Simulation summary

Crystal  Space group  Case  Functional  Remark  Result
pair of neutral Te and La atoms in vacuum  -  b = 0 trajectory on the lowest electronic state found, as a function of relative translational energy  scalar-relativistic LDA  not checked against measurements  closest-approach distance at 1 eV 2.062 Å; closest-approach distance at 3 eV 2.003 Å; closest-approach distance at 10 eV 1.859 Å; closest-approach distance at 30 eV 1.630 Å; closest-approach distance at 100 eV 1.310 Å; closest-approach distance at 300 eV 1.017 Å
low-density amorphous InGaZnO4 (5.53 g/cm³)  -  Zn atom (bonded to 4 O at 1.92 to 2.03 Å), pristine structure from quench run 4  LAK on r²SCAN geometries  such values missed their lab check; a learned potential made the glass; the sign means little, as η is near 1  nuclear quadrupole coupling constant C_Q of ⁶⁷Zn -13.1 MHz
β-gallia  #12  As-for-O substitution, 4i lattice site bonded to 3 Ga, mean bond length 1.87 Å, best-case growth environment, elemental-referenced chemical potentials of 0 eV (As) and -2.88 eV (O)  r²SCAN with HSE06 band edges + a polaron self-interaction correction  not checked against measurements  formation energy in the 0 charge state with the Fermi level at the valence band maximum 4.12 eV
aqueous equilibrium [GeF3(OH)2]⁻ + HF ⇌ [GeF4(OH)(H2O)]⁻  -  -  LC-ωPBE-D3(BJ)/SMD//B3LYP-D4 with no outer waters  not checked against measurements, and ωB97M-V/SMD's mean absolute error on binding constants is 8.1 log units  log K_eq at 25 °C 2.9
6-cation-layer unsupported (112) slab of anatase TiO2 (space group I41/amd)  -  29 Å² surface cell, 3 HF added to each of the top and bottom faces  r²SCAN+rVV10  not checked against measurements  surface energy (mean of both faces, relative to the crystal and free HF at 0 K) -1.05 J m⁻²; ΔE per adsorbed HF with respect to the clean film (negative when adsorption is favored) -1.354 eV
fragmentation of an isolated GeCl3(OCH2CF3) molecule into GeCl3⁻ and OCH2CF3 upon electron attachment  -  -  ωB97M-V//ωB97X-D3(BJ)  not checked against measurements  thermodynamic energy threshold E_thr at 0 K -0.27 eV
zincblende carborundum  -  Te-for-C substitution, q = +1, S = 1/2, n_def = 1 × 10²⁰ cm⁻³, no scattering by free electrons or holes  PBEsol (partly with r²SCAN force constants) + T-matrix and Boltzmann transport  the same calculation in r2SCAN missed its lab check on dopants that give free carriers; leaves out scattering by the defect's spin or reorientation; may not be converged in the phonon mesh  κ_lat at 300 K with the defects modeled as pure mass disorder 175 W/(m·K)
CoCp2 adsorbed on bare α-Al2O3(0001)  -  molecular adsorption, coverage 0.73 nm⁻²  r²SCAN+rVV10  partly dissociated, with a bond stretched by over 18%; a dense layer's value rather than a lone molecule's  deformation energy of the substrate 1.85 eV; E(adsorbate in adsorbed geometry) − E(relaxed free adsorbate) 4.47 eV; interaction energy of the strained adsorbate and surface in the distortion/interaction analysis -8.15 eV; change in nonlocal dispersion energy on adsorption -0.71 eV
gallium(III) arsenide  -  Si-for-Ga substitution paired with a vacancy on the As sublattice, N↑ − N↓ equivalent to 0 μB at q = +2 and 1 μB at q = +1, higher-lying local minimum at q = +2  DD-r²SCAN  one charge is never the lowest (negative U); the pair isn't bound at some charges; such values missed their lab check  relaxation energy in charge state +2, from the equilibrium geometry of charge state +1 0.89 eV; relaxation energy in charge state +1, from the equilibrium geometry of charge state +2 0.35 eV
bare TiN(100) against amorphous SiO2 terminated by 4.1 OH per nm²  -  initial uptake of (cyclopentadienyl)indium after the inhibitor (dimethylamino)trimethylsilane (100 Pa; a full layer wherever it stays), gas-phase precursor at a pressure of 10 Pa  transition-state theory on rev-vdW-DF2//r²SCAN+rVV10 (no better than guessing on published processes)  this method missed its lab check on sticking probabilities; first steps on ideal surfaces, not a film's selectivity; one patch of a glass that a learned potential made; the limits are for a further step that takes 1 s or no time; the reference surface relaxed to a lower form; the slab has a lower form; this approach missed its lab check on selectivity; uptake on SiO2 may be too high; uptake on TiN(100) may be too low  lower-bound log₁₀ uptake-rate ratio, TiN(100)/SiO2, at 150 °C 11.9; lower-bound log₁₀ uptake-rate ratio, TiN(100)/SiO2, at 250 °C 7.1; upper estimate of the log10 relative uptake rate, TiN (100) versus SiO2, at 150 °C 15.2; upper estimate of the log10 relative uptake rate, TiN (100) versus SiO2, at 250 °C 12.2
gaseous GeCl4(NMe3)⁻  -  doublet, in loosely held pieces, anion of: tetrachloro(trimethylamine)germanium  ωB97X-D3(BJ)  -  vibrational zero-point energy 3.458 eV
amorphous indium gallium zinc oxide with an atomic ratio of In:Ga:Zn = 1:3:6  -  O atom (neighbours Ga at 1.89 Å (which has 5 O), Ga at 1.90 Å (3 O), In at 2.16 Å (6 O), Zn at 2.32 Å (5 O); 3.0 Å from the defect) at an O vacancy holding one H (charge 0; as H on metal; the missing O was bonded to 1 Ga and 2 Zn; nearest metals Ga at 1.7 Å, Zn at 1.8 Å, Zn at 2.2 Å, Zn at 2.6 Å and Ga at 3.2 Å)  LAK on r²SCAN geometries  not checked against measurements; a learned potential made the glass; this form is never the stable one in HSE06  ¹⁷O isotropic hyperfine coupling constant -40.5 MHz; oxygen-17 principal hyperfine parameter A of smallest magnitude -33.8 MHz; ¹⁷O hyperfine tensor eigenvalue of second-largest magnitude -34.0 MHz; ¹⁷O hyperfine tensor eigenvalue of greatest magnitude -53.8 MHz
OH-terminated m-HfO2(-111) (terminal OH: 2.3 nm⁻², bridging OH: 2.3 nm⁻²)  -  N atom (bonded to 3 F, and to Hf of the surface) of intact adsorbed NF3, coverage = 0.76/nm2  r²SCAN ΔSCF on r²SCAN+rVV10 geometries  not checked against measurements; at best metastable, as a reacted form is lower  initial-state component of the N 1s binding energy shift with respect to N coordinated by 3 F atoms in gaseous NF3 0.80 eV
loss of a C atom from CHC* to the Ru(10-11) surface, leaving CH* + C*  -  -  r²SCAN+rVV10//rev-vdW-DF2  not checked against measurements  reaction energy with each species adsorbed separately -1.20 eV
diamond cubic Si  Fd-3m  Ge on Si's site next to a vacancy of Si, charge -1, spin 3/2, about C3v symmetry, nucleus: Ge with 3 Si at 2.44 Å, part of the defect, 3.43 Å from the atom with the most spin  r²SCAN on HSE06 geometries  the ground state is unsure; the isotropic part lacks core polarization  a_iso(⁷³Ge) -91.6 MHz; ⁷³Ge anisotropic hf coupling A_aniso (A∥ = A_iso + 2A_aniso) -3.72 MHz
HNMe2 adsorbed on a free monolayer of MoS2  -  coverage 0.72 per nm², intact  HSE06-D3//r²SCAN+rVV10  not checked against measurements  adsorption energy, defined as E(adsorbate/surface) − E(surface) − E(free adsorbate) -0.46 eV